Calculated properties

## tetragonal LaCoGe<sub>3</sub> (I4mm, no. 107)
PBE0 results
magnetic moment: 0.00 μB/atom